Calculated properties

With r²SCAN, we obtain for a 2D sheet of Cd$_{2}$I$_{2}$BrCl a CBM depth below vacuum of 3.7 eV.
Calculations on SnSiGe$_{2}$ (11-20) (space group P3m1) (4.2 Å film, hydrogen-capped) with GGA-PBE yield a CBM depth below vacuum of 3.0 eV.
Calculations on the (101) surface of Bi2O2Te (space group I4/mmm) (7.6 Å film) with GGA-PBEsol yield a CBM depth below vacuum of 3.2 eV.
Calculations on a neutral S-on-Ge antisite in a sheet of GeS (32-atom cell) with GGA-PBE (remark: doubtful) yield a CBM depth below vacuum of 3.5 eV.
Experimentally, BN (cubic, F-43m) has an electron affinity of -0.3 eV. Calculations on a sheet of BN (space group Fmm2) (5 layers) with DFT-LDA yield a CBM depth below vacuum of 2.0 eV.
Calculations on a 2D sheet of InGaSe$_{2}$ (space group R3m) (2 layers) with PBE0@PBE (remark: doubtful) yield a CBM depth below vacuum of 3.8 eV.
Calculations on Zn$_{2}$SSe (010) (space group Pmc2$_{1}$) (20.5 Å film) with DFT-LDA yield a CBM depth below vacuum of 4.2 eV.
Calculations on the (100) surface of Ga5As4Sb (space group Imm2) (8.2 Å film) with GGA-PBE yield a CBM depth below vacuum of 3.8 eV.
Calculations on Si$_{3}$C (11-20) (space group P3m1) (6.8 Å film) with GGA-PBE yield a CBM depth below vacuum of 4.5 eV.
Calculations on a 2D sheet of GeCrTe$_{3}$ (space group R-3) (2 layers) with HSEsol yield a CBM depth below vacuum of 4.4 eV.
With GGA-PBE, we obtain for a (001) slab of SnF$_{2}$ (tin difluoride) (space group P4$_{1}$2$_{1}$2) (15.0 Å film) a CBM depth below vacuum of 2.7 eV.
Calculations on SiGe (100) (space group Pmma) (7.9 Å film, hydrogen-capped) with GGA-PBEsol yield a CBM depth below vacuum of 3.4 eV.